[PBE0-D3(BJ)//ωB97X-D3(BJ)] the gas-phase dissociative electron attachment e⁻ + SbBr2 → SbBr + Br⁻ (remark: not checked against measurements): thermochemical threshold energy at 0 K = -0.54 eV